Computed values

According to DFT-PBEsol, the band of the antisymmetric C-H stretch of CH3 bonded to C (2 modes per cell) at the reacting site before the step O-Hf(NEtMe)(OH)2* + H2O → O-Hf(OH)3* + HNEtMe (earlier: Hf(NEtMe)4 binds at O-H and loses NEtMe as HNEtMe, then H2O replaces the grafted group's NEtMe with OH, releasing HNEtMe (twice)) on low-cristobalite SiO2(101) (single-silanol coverage: 4.9 nm⁻²) (1.6 nm² supercell) (remark: not checked against measurements; rough, from few k-points) has an IR band intensity per simulation cell (sum over both field directions parallel to the surface) of 24 km/mol.